First-principles data

Calculations on Cl in place of one Si atom 0.6 Å below the Co/Si-terminated CoSi(100) surface (Cl relaxes off the site) with BEEF-vdW on rescaled rev-vdW-DF2 geometries (remark: the same calculation in rev-vdW-DF2 missed its lab check on pure metals; reference state: run without spin, though it may be magnetic) yield a segregation energy (from the like site 4.4 Å deep, negative if this site is favored) of -3.92 eV.
With PBEsol on r2SCAN geometries, we obtain for Cr on Ti's site at the top of the slip by 1/2[1-10] on (110) in TiN (Fm-3m) (remark: not checked against measurements; this method finds another magnetic state) a segregation energy (on the site nearest the fault plane, negative if bound) of -0.442 eV.
With r2SCAN+rVV10 on rescaled rev-vdW-DF2 geometries, we obtain for Sn replacing one Rh atom at a depth of 0.8 Å in Si-terminated RhSi(011) (MnP structure) (axis convention b < a < c, Sn relaxes away from the substitutional site) (remark: the same calculation in rev-vdW-DF2 missed its lab check on pure metals; reference state: a whole plane shifted sideways, so it may depend on the slab's size) a segregation energy (from the like site 3.3 Å deep, negative if this site is favored) of -1.53 eV.
With PBEsol on r2SCAN geometries, we obtain for Zr on Ru's site at the coherent twin boundary on (111) in Ru (Fm-3m) (remark: not checked against measurements) a segregation energy (on the site nearest the fault plane, negative if bound) of 0.245 eV and a segregation energy (on the lowest site near the fault, negative if bound) of -0.099 eV.
With r2SCAN (VASP), we obtain for Ge on Sb's site at the antiphase boundary on (110) in GaSb (F-43m) (charge -1) (remark: not checked against measurements) a segregation energy (on the site nearest the fault plane, negative if bound) of -0.107 eV.
With RPBE on r2SCAN geometries, we obtain for Cu-site Al at the energy barrier top for 1/2[1-10] shear on (110) in copper (Fm-3m) (remark: not checked against measurements) a segregation energy (on the site nearest the fault plane, negative if bound) of 0.009 eV and a segregation energy (on the lowest site near the fault, negative if bound) of -0.073 eV.
Calculations on In_Si at the ESF on the (111) plane in carborundum (F-43m) (in the q = -1 charge state) with HSE06 on r2SCAN geometries (remark: not checked against measurements) yield a segregation energy (on the site nearest the fault plane, negative if bound, from the side of the polar fault on which the guest's energy is lower) of 0.070 eV and a segregation energy (on the lowest site near the fault, negative if bound, from the side of the polar fault on which the guest's energy is lower) of -0.035 eV.
Calculations on Zr replacing Re at the I2 fault, (0001) plane, in rhenium (P6_3/mmc) with PBEsol on r2SCAN geometries (remark: not checked against measurements) yield a segregation energy (on the site nearest the fault plane, negative if bound) of -0.655 eV.
Calculations on Be on Ir's site at the top of the slip by 1/6[11-2] on (111) in Ir (Fm-3m) with RPBE on r2SCAN geometries (remark: not checked against measurements) yield a segregation energy (on the site nearest the fault plane, negative if bound) of -0.090 eV and a segregation energy (on the lowest site near the fault, negative if bound) of -0.077 eV.
With PBEsol on r2SCAN geometries, we obtain for In_Pt at the ISF on the (111) plane in platinum (Fm-3m) (remark: not checked against measurements) a segregation energy (on the site nearest the fault plane, negative if bound) of -0.133 eV.
With PBEsol on r2SCAN geometries, we obtain for P replacing Ti at the I2 fault, (0001) plane, in titanium (P6_3/mmc) (remark: not checked against measurements) a segregation energy (on the site nearest the fault plane, negative if bound) of -0.385 eV.
Calculations on Si_Ga at the ISF on the (111) plane in gallium(III) nitride (F-43m) (in the q = +1 charge state) with HSE06 on r2SCAN geometries (remark: not checked against measurements) yield a segregation energy (on the site nearest the fault plane, negative if bound, from the side of the polar fault on which the guest's energy is lower) of 0.091 eV and a segregation energy (on the lowest site near the fault, negative if bound, from the side of the polar fault on which the guest's energy is lower) of 0.000 eV.
With r2SCAN, we obtain for Al-site La at the energy barrier top for 1/6[11-2] shear on (111) in aluminium (Fm-3m) (remark: not checked against measurements) a segregation energy (on the site nearest the fault plane, negative if bound) of -0.564 eV and a change in the fault energy per 1% of sites (estimated for a dilute random solution) of -35.1 mJ/m².
With r2SCAN, we obtain for Rh-site Sn at the energy barrier top for 1/6[11-2] shear on (111) in metallic rhodium (Fm-3m) (remark: not checked against measurements) a segregation energy (on the site nearest the fault plane, negative if bound) of -0.170 eV and a change in the fault energy per 1% of sites (estimated for a dilute random solution) of -10.2 mJ/m².
With HSE06 on r2SCAN geometries (VASP), we obtain for O_As at the ESF on the (111) plane in gallium(III) arsenide (F-43m) (in the q = +1 charge state) (remark: not checked against measurements; uncertain by about 0.005 eV from the potential step across the fault) a segregation energy (on the site nearest the fault plane, negative if bound, from the side of the polar fault on which the guest's energy is lower) of 0.018 eV and a segregation energy (on the lowest site near the fault, negative if bound, from the side of the polar fault on which the guest's energy is lower) of -0.056 eV.
With r2SCAN+rVV10 on rescaled rev-vdW-DF2 geometries, we obtain for Cl in place of one Si atom 2.7 Å below the Si-terminated IrSi(011) surface (axes b < a < c) (remark: the same calculation in rev-vdW-DF2 missed its lab check on pure metals; a whole plane shifted sideways, so it may depend on the slab's size; reference state: a whole plane shifted sideways, so it may depend on the slab's size) a segregation energy (from the like site 4.5 Å deep, negative if this site is favored) of 0.57 eV.
Calculations on Ti substituting for Sc at the (111) superlattice intrinsic stacking fault (SISF) in scandium trialuminide (Pm-3m) (displacement vector 1/3[-1-12]) with RPBE on r2SCAN geometries (remark: not checked against measurements; the reference site may not be converged) yield a segregation energy (on the site nearest the fault plane, negative if bound) of 0.039 eV and a segregation energy (on the lowest site near the fault, negative if bound) of -0.008 eV.
Calculations on Si replacing Os at the I2 fault, (0001) plane, in osmium (P6_3/mmc) with PBEsol on r2SCAN geometries (remark: not checked against measurements; the reference site may not be converged) yield a segregation energy (on the site nearest the fault plane, negative if bound) of -0.427 eV.
With RPBE on r2SCAN geometries, we obtain for Mo-site W at the energy barrier top for 1/2[11-1] shear on (112) in molybdenum (Im-3m) (remark: not checked against measurements) a segregation energy (on the site nearest the fault plane, negative if bound) of 0.085 eV and a segregation energy (on the lowest site near the fault, negative if bound) of 0.021 eV.
With r2SCAN+rVV10 on rescaled rev-vdW-DF2 geometries, we obtain for one B atom filling a single Nb vacancy 0.7 Å beneath the Si-terminated (10-12) facet of NbSi2 (boron relaxes away from the ideal site) (remark: the same calculation in rev-vdW-DF2 missed its lab check on pure metals; metastable, as the impurity lies over 1 eV lower away from the site; reference state: metastable, as the impurity lies lower away from the site) a segregation energy (from the like site 4.1 Å deep, negative if this site is favored) of -1.82 eV.
With PBEsol on rescaled r2SCAN geometries (VASP), we obtain for Mg_Al at the ISF on the (111) plane in aluminium antimonide (F-43m) (in the q = -1 charge state) (remark: not checked against measurements; uncertain by about 0.005 eV from the potential step across the fault) a segregation energy (on the site nearest the fault plane, negative if bound, from the side of the polar fault on which the guest's energy is lower) of -0.021 eV.
With HSE06 on r2SCAN geometries, we obtain for Mn solute atom at an Ga lattice site, coherent TB on (111), in gallium(III) phosphide (F-43m) (rotation twin, q = -1) (remark: not checked against measurements) a segregation energy (on the site nearest the fault plane, negative if bound, from the side of the polar fault on which the guest's energy is lower) of -0.020 eV.
Calculations on the B_Mo defect 1.1 Å beneath the Si-terminated surface of tetragonal MoSi2(112) (boron relaxes away from the ideal site) with RPBE on rescaled rev-vdW-DF2 geometries (remark: the same calculation in rev-vdW-DF2 missed its lab check on pure metals; metastable, as a structure with a displaced host atom lies lower; reference state: metastable, as the impurity lies lower away from the site) yield a segregation energy (from the like site 5.0 Å deep, negative if this site is favored) of -1.03 eV.
Calculations on Ti_In at the ISF on the (111) plane in indium(III) phosphide (F-43m) (in the q = +1 charge state) with HSE06 on r2SCAN geometries (VASP) (remark: not checked against measurements; uncertain by about 0.005 eV from the potential step across the fault) yield a segregation energy (on the site nearest the fault plane, negative if bound, from the side of the polar fault on which the guest's energy is lower) of -0.028 eV.